DFT results

formula  symmetry  theory  result
LaLuSc2O6 (lanthanum lutetium scandium oxide)  No. 31  r2SCAN  volume 12.6 Å³ per atom
HoIr2B2 (holmium iridium boride)  No. 70  PBE  bulk modulus B 199 GPa
Fe-Al compound Fe2Al5  No. 12  r2SCAN  net magnetic moment μ 0.00 μ_B/atom
NaMn2AsS  I4mm  r2SCAN  volume 21.5 Å³ per atom